Calculated properties

CrN7Ti4Zr2 (I4/mmm, No. 139) / PBEsol (remark: not the ground state) / lattice parameter a: 3.064 Å / unit-cell edge length c: 29.98 Å